Computed values

compound	symmetry	system	theory	remark	result
yttrium indium selenide (YInSe3)	R3m, no. 160	-	hybrid DFT (HSE06)	-	theoretical smallest valence-to-conduction band separation at the same k-point 1.35 eV; theoretical electronic band gap Eg with SOC included 1.20 eV; ρ 4.90 g/cm^3; energy relative to the most stable decomposition products 27 meV/atom
terbium iron boride (TbFe2B2)	I4/mmm, no. 139	-	DFT (r2SCAN)	4f levels left out	theoretical electronic band gap 0.0 eV
yttrium orthovanadate	I4_1/amd, no. 141	(001)-oriented surface	r2SCAN+rVV10	-	semilocal ionization energy 8.09 eV; semilocal EA 4.76 eV
barium lanthanum gold sulfide (BaLaAuS3)	Pnma, no. 62	-	DFT (r2SCAN)	-	ρ 5.19 g/cm^3; energy relative to the most stable decomposition products 87 meV/atom; cohesive energy 4.88 eV/atom
lanthanum copper germanide (La3Cu4Ge4)	Immm, no. 71	(107)-oriented surface	DFT (r2SCAN)	-	surface energy γ 1.1 J m-2
Zn2SnSiP4	I-4, no. 82	-	hybrid DFT (HSE06)	-	theoretical smallest valence-to-conduction band separation at the same k-point 2.17 eV; theoretical electronic band gap Eg with SOC included 1.92 eV
Ca2GaReO6	P21/c	-	DFT (r2SCAN)	-	net magnetization 0.2 μB per atom
SbSe2	C2/m, no. 12	neutral Sb vacancy (V_Sb)	r2SCAN+rVV10	-	change in total supercell magnetisation on introducing a vacancy 0.00 μB
niobium tungsten silicide (Nb4WSi3)	I4/mcm, no. 140	(101)-oriented surface	DFT (r2SCAN)	-	work function φ 4.0 eV
Ga3AsTe2Se	Cm	-	r2SCAN+rVV10	-	compression modulus 42 GPa
Bi7FeSb24S48	P1, no. 1	-	r2SCAN+rVV10	-	ρ 4.96 g/cm^3; energy relative to the most stable decomposition products 36 meV/atom; cohesive energy 3.29 eV/atom
magnesium selenite	Pnma, no. 62	-	DFT (r2SCAN)	-	ρ 4.44 g/cm^3; energy relative to the most stable decomposition products 37 meV/atom; cohesive energy 4.30 eV/atom